Calculated properties

crystal & system & theory & remark & work function with the adsorbate [eV] \\
\hline
bare cubic TaN(100), distorted & reacted acetic acid (split into C2H3O (on Ta) and OH (on Ta)), coverage 0.65 per nm² & r2SCAN on r2SCAN+rVV10 geometries & the thin slab distorts; the surface is metastable, as it has a lower form; other products may be lower & 3.39 \\